Compound & System & Method & Remark & Bader charge of the attacked Si [e] & Bader charge of the leaving N [e] & Bader charge of the molecule's Cl [e] & Bader charge of the transferred H [e] \\
\hline
amorphous Si$_{36}$N$_{22}$C$_{28}$H$_{54}$ (SiCN:H, [H] = 39 at.%) & reaction Si-N + HCl → Si-Cl + H-N of one molecule with one Si-N bond, at one 1.79 Å bond picked for a low product and as typical, with the attacked Si bonded to 4 N, and the leaving N to 3 Si at angles of 112° and 127° to the bond, at the transition state & r²SCAN+rVV10 & the glass is a bond-switching model; the highest of 3 saddles; a higher saddle may lie on the way & 3.08 & -2.31 & -0.65 & 0.46 \\